DFT results

| Compound | Space group | Functional | Result |
|---|---|---|---|
| C4H10N12O8 | C2/c | DFT-HSE06 | computed min. direct gap 4.56 eV; computed energy gap including spin-orbit interaction 4.30 eV |
| CuBr2 | C2/m | DFT-HSE06 | computed min. direct gap 2.20 eV |